[LDA (SIESTA, on a learned potential's structure, single-ζ)] Ru (101̄5) grain boundary with F segregated to interstitial sites 1 and 2: specific grain boundary resistance = 0.9129 fΩ m²
[PET-MAD (a learned potential)] (101̄1) GB in ruthenium decorated with S in void 2, in a supercell 2 times the size of the base cell: grain boundary segregation energy per defect = 0.0414 eV, boundary energy γ = 0.423 J/m^2, excess free volume = 0.519 Å
[r2SCAN (our DFT code)] Σ9(221) boundary in cobalt with one carbon atom in each of interstices 1 and 3: grain boundary segregation energy per defect = -0.527 eV, boundary energy γ = 0.376 J/m^2
[r2SCAN (VASP, unrelaxed)] S for Ge in the film (site 1, with 5 Ti and 1 Ge as neighbours) at a contact of amorphous Ti0.50(Si,Ge)0.50 on Si0.5Ge0.5, wide sample 3: E_seg relative to the bulk = -2.93 eV, change in electron Schottky barrier height = -0.0127 eV